Simulation summary

Au3Sc (#59), (001) surface, 14.9-Å-thick slab
functional: r2SCAN meta-GGA
E_surf: 1.11 J/m^2

In2NiSc2Sn4 (#65), (110) surface, 12.4-Å-thick slab
functional: PET-OMat-S (machine-learned potential)
E_surf: 0.79 J/m^2

Ge2SeTe (#8), (010) surface, 8.1-Å-thick slab
functional: HSE06 hybrid DFT
E_surf: 0.25 J/m^2

Ru2PtNiAl4 (P4mm), (110) surface, 6.4 Å film
functional: r2SCAN meta-GGA
E_surf: 1.93 J/m^2